{"formula": "Be₂Sn₂AsP₃", "sg": "C2", "xc": "HSE06", "computed smallest direct band-gap energy Eg,dir [eV]": 1.58}
{"formula": "Zn2HfO4", "sg": "P4122", "xc": "r²SCAN0", "computed smallest direct band-gap energy Eg,dir [eV]": 5.84, "mass density [g/cm3]": 7.65, "ΔE vs. competing phases [meV per atom]": 74}